First-principles data

| compound | symmetry | functional | result |
|---|---|---|---|
| Li2MgCl4 | Cmmm | TM | cell volume per atom 19 Å3/atom |
| Cu2ZnPbS4 | I-42m | PET-OMAD-S (machine-learned potential) | compression modulus 69 GPa |